{"compound": "pyrite-type GeN2", "system": "under an applied pressure of 20 GPa", "method": "SevenNet-l3i5 (machine-learned potential)", "volume [Å³ per atom]": 8.3}
{"compound": "YLuO3", "space_group": "No. 62", "system": "(001)-plane biaxial strain: +4.5%", "method": "r²SCAN", "volume [Å³ per atom]": 14.2}
{"compound": "Sr2OIBr", "space_group": "Ima2", "system": "-1.5% biaxial strain in the (100) plane", "method": "HSE06", "volume [Å³ per atom]": 30.1}
{"compound": "In2Ga2PAs3", "space_group": "P3m1", "system": "+3.6% uniaxial strain along [0001]", "method": "PET-OMAD-S (machine-learned potential)", "volume [Å³ per atom]": 25.3}
{"compound": "Pb4Cd2S3Se3", "space_group": "No. 12", "system": "uniaxial strain ε = +2.25% along [010]", "method": "HSE06", "volume [Å³ per atom]": 26.1}
{"compound": "KAcSeTe", "space_group": "R3m", "method": "r²SCAN", "volume [Å³ per atom]": 38.1}
{"compound": "TaVPt6", "space_group": "No. 65", "method": "r²SCAN", "volume [Å³ per atom]": 15.2}
{"compound": "SnC2N2O2", "space_group": "No. 2", "method": "r2SCAN+rVV10", "volume [Å³ per atom]": 15.0}